DFT results

[the learned potential PET-MAD, at its own relaxed structure and not DFT's] BaSb3 in C2/m, #12: volume in a learned potential, at its own relaxed structure = 35.67 Å³ per atom, formation energy in a learned potential, at its own relaxed structures = -0.695 eV per atom, energy above rivals in a learned potential, at its own relaxed structures = -17 meV per atom
[r2SCAN+U] SrErCuFeO5 in P4mm: density = 6.82 g/cm³, energy above competing phases = 11 meV/atom
[r2SCAN+U] Cs23Ba3GdNi4F48 in P1, #1: density = 4.40 g/cm³, energy above competing phases = 40 meV/atom
[HSE06] CsTaS4 in P-1, #2: calculated least direct gap = 1.89 eV, density = 3.49 g/cm³, energy above competing phases = 75 meV/atom